First-principles data

We ran MACE-MPA-0 (machine-learned potential) on a neutral vacant hafnium site in tetragonal Co$_{2}$HfSc in P4/mmm (32-atom host supercell, chemical potentials taken from the elemental phases) and found that its E$_{form}$ is 3.18 eV.
When a neutral vacant tin site (site 1 of 3) in triclinic Sn$_{5}$TeSe$_{5}$ in P$\bar{1}$ (33-atom host supercell, chemical potentials taken from the elemental phases) is calculated with HSE06 (remark: doubtful: it includes the strain energy of another functional's geometry), the E$_{form}$ is 0.46 eV.
We ran r2SCAN on a neutral Nb vacancy (site 4 of 6) in Nb8AsP7 in Amm2 (32-atom cell, from the pure elements) and found that its E$_{form}$ is 4.46 eV.
When a neutral vacant manganese site in orthorhombic Sn$_{4}$MnMg in Fmmm (24-atom host supercell, chemical potentials taken from the elemental phases) is calculated with LDA (remark: doubtful: it includes the strain energy of another functional's geometry), the E$_{form}$ is 0.22 eV.
We ran r2SCAN on neutral antisite palladium on the vanadium sublattice (next to 8 Pd and 4 V) in monoclinic Pd$_{7}$V$_{5}$ in C2/m (V-rich limit, 36-atom supercell) (remark: doubtful) and found that its E$_{form}$ is -0.93 eV.
When a neutral fluorine interstitial in rhombohedral RePbF$_{6}$ in R$\bar{3}$ (32-atom host supercell, chemical potentials taken from the elemental phases) is calculated with r2SCAN (remark: doubtful), the E$_{form}$ is -2.36 eV.
We ran r2SCAN on a neutral vacant nitrogen site (site 1 of 5) in orthorhombic AlGa$_{3}$InN$_{5}$ in Imm2 (50-atom host supercell, chemical potentials taken from the elemental phases) and found that its E$_{form}$ is 4.83 eV.
We ran HSE06 on a neutral vacant vanadium site (site 2 of 2) in monoclinic V$_{6}$C$_{5}$ in C2/m (V-rich limit, 33-atom supercell) (remark: doubtful: it includes the strain energy of another functional's geometry) and found that its E$_{form}$ is 4.66 eV.
When a neutral vacant cobalt site in orthorhombic Al$_{3}$Co in Cmcm (Al-rich limit, 24-atom supercell) is calculated with PET-MAD-S 1.6 (machine-learned potential), the E$_{form}$ is 0.58 eV.
When a neutral vacant hafnium site in tetragonal Ir$_{9}$Hf$_{2}$Sc in P4/mmm (24-atom host supercell, chemical potentials taken from the elemental phases) is calculated with r2SCAN, the E$_{form}$ is 6.13 eV.
We ran MACE-MPA-0+D3(BJ) (machine-learned potential) on a neutral vacant tellurium site (site 1 of 3) in rhombohedral Cd$_{7}$S$_{3}$SeTe$_{3}$ in R3m (42-atom host supercell, chemical potentials taken from the elemental phases) and found that its E$_{form}$ is 1.79 eV.
We ran HSE06 on a neutral Ta vacancy in TiTaMo2 in P4/mmm (32-atom cell, from the pure elements) (remark: doubtful: it includes the strain energy of another functional's geometry) and found that its E$_{form}$ is 3.48 eV.
When neutral antisite iron on the aluminum sublattice in rhombohedral AlFeF$_{6}$ in R$\bar{3}$ (32-atom host supercell, chemical potentials taken from the elemental phases) is calculated with r²SCAN+rVV10 (remark: doubtful: it includes the strain energy of another functional's geometry), the E$_{form}$ is 5.29 eV.
We ran MACE-MPA-0 (machine-learned potential) on a neutral vacant bismuth site (site 3 of 3) in orthorhombic Bi$_{3}$Ba$_{5}$O in Fmmm (36-atom host supercell, chemical potentials taken from the elemental phases) and found that its E$_{form}$ is 1.39 eV.
We ran MS1 on neutral interstitial carbon in monoclinic Mo$_{2}$WTaN$_{4}$ in C2 (24-atom host supercell, chemical potentials taken from the elemental phases) (remark: doubtful: it includes the strain energy of another functional's geometry) and found that its E$_{form}$ is 3.60 eV.
We ran BEEF-vdW on a neutral vacant scandium site (site 2 of 3) in tetragonal Cu$_{4}$Sc$_{3}$Y in P4/mmm (32-atom host supercell, chemical potentials taken from the elemental phases) (remark: doubtful: it includes the strain energy of another functional's geometry) and found that its E$_{form}$ is 1.71 eV.
When a neutral O interstitial in Sc5As4Se in Immm (30-atom cell, from the pure elements) is calculated with HSE06 (remark: doubtful: it includes the strain energy of another functional's geometry), the E$_{form}$ is -2.07 eV.
We ran MACE-MPA-0 (machine-learned potential) on a neutral vacant hafnium site (next to 2 C and 4 N) in tetragonal Nb$_{2}$Hf$_{2}$CN$_{3}$ in P4/mmm (32-atom host supercell, chemical potentials taken from the elemental phases) and found that its E$_{form}$ is 3.27 eV.
When a neutral vacant fluorine site (next to 1 Cu and 1 Ni) in tetragonal NiCuTl$_{2}$F$_{6}$ in P4/mmm (30-atom host supercell, chemical potentials taken from the elemental phases) is calculated with vdW-DF2 (remark: not the ground state; doubtful: it includes the strain energy of another functional's geometry), the E$_{form}$ is 3.10 eV.
We ran PBEsol on neutral antisite tellurium on the tin sublattice in tetragonal Sn$_{2}$CdTe$_{3}$ in I4/mmm (30-atom host supercell, chemical potentials taken from the elemental phases) and found that its E$_{form}$ is 0.97 eV.
When a neutral vacant uranium site in orthorhombic ZrUCsTe$_{5}$ in Pmma (32-atom host supercell, chemical potentials taken from the elemental phases) is calculated with PBEsol, the E$_{form}$ is 3.02 eV.
We ran HSE06 on a neutral vacant aluminum site (next to 3 N and 1 P) in monoclinic Al$_{2}$In$_{2}$N$_{3}$P in Pm (32-atom host supercell, chemical potentials taken from the elemental phases) (remark: doubtful: it includes the strain energy of another functional's geometry) and found that its E$_{form}$ is 4.02 eV.
When a neutral vacant selenium site (site 2 of 3) in hexagonal MoW$_{3}$S$_{2}$Se$_{6}$ in P$\bar{6}$m2 (36-atom host supercell, chemical potentials taken from the elemental phases) is calculated with rVV10, the E$_{form}$ is 2.81 eV.
We ran r²SCAN+SOC on a neutral vacant platinum site in orthorhombic Pd$_{6}$Pt$_{2}$V in Fmmm (27-atom host supercell, chemical potentials taken from the elemental phases) (remark: doubtful: it includes the strain energy of another functional's geometry) and found that its E$_{form}$ is 1.27 eV.
When a neutral vacant tantalum site (site 1 of 2) in trigonal WTaC in P$\bar{3}$m1 (48-atom host supercell, chemical potentials taken from the elemental phases) is calculated with PET-MAD-S 1.6 (machine-learned potential), the E$_{form}$ is 4.11 eV.
We ran optPBE-vdW on a neutral rhodium interstitial in tetragonal Zn$_{2}$Rh$_{2}$Ba in I4/mmm (25-atom host supercell, chemical potentials taken from the elemental phases) (remark: doubtful: it includes the strain energy of another functional's geometry) and found that its E$_{form}$ is 1.76 eV.
When neutral antisite gallium on the nitrogen sublattice (site 1 of 2) in rhombohedral Ga$_{2}$Hf$_{5}$N$_{3}$ in R$\bar{3}$m (40-atom host supercell, chemical potentials taken from the elemental phases) is calculated with BEEF-vdW (remark: doubtful: it includes the strain energy of another functional's geometry), the E$_{form}$ is 6.70 eV.
We ran HSE06 on neutral antisite bismuth on the hafnium sublattice (site 1 of 2) in hexagonal Hf$_{4}$SnC$_{2}$Bi in P$\bar{6}$m2 (32-atom host supercell, chemical potentials taken from the elemental phases) (remark: doubtful: it includes the strain energy of another functional's geometry) and found that its E$_{form}$ is 5.18 eV.
We ran MACE-MPA-0 (machine-learned potential) on neutral antisite copper on the palladium sublattice (next to 6 Cu and 6 Pd) in tetragonal Cu$_{4}$Pd$_{5}$ in I4/mmm (Cu-rich limit, 27-atom supercell) and found that its E$_{form}$ is -0.25 eV.
We ran r2SCAN on a neutral vacant tantalum site (site 3 of 3) in tetragonal MoTa$_{3}$ in I4/mmm (Mo-rich limit, 32-atom supercell) and found that its E$_{form}$ is 2.76 eV.
When a neutral O vacancy (next to 1 Ta) in La6TaO12 in R-3 (38-atom cell, from the pure elements) is calculated with MACE-MPA-0 (machine-learned potential), the E$_{form}$ is 1.70 eV.
When neutral antisite aluminum on the nickel sublattice (4-fold site) in tetragonal Al$_{2}$Ni$_{2}$Y in I4/mmm (30-atom host supercell, chemical potentials taken from the elemental phases) is calculated with HSE06 (remark: doubtful: it includes the strain energy of another functional's geometry), the E$_{form}$ is 0.35 eV.